Calculated properties

formula & space group & case & theory & result \\
\hline
C$_2$SiTi & P3m1 & -0.75% (0001) biaxial strain & r2SCAN+rVV10 & hole conductivity effective mass (directional harmonic mean) 0.405 m_e; total energy per atom referenced to zero strain 1.439 meV atom⁻¹; mean in-plane stress (negative in compression) -2.576 GPa \\
β-copper tetraiodomercurate & I$\bar{4}$2m & uniaxial [110] strain of +2.4% & GFN1-xTB (tight binding) & hole conductivity effective mass (directional harmonic mean) 1.519 m_e; total energy per atom referenced to zero strain 1.779 meV atom⁻¹; uniaxial stress (tension positive) 0.690 GPa \\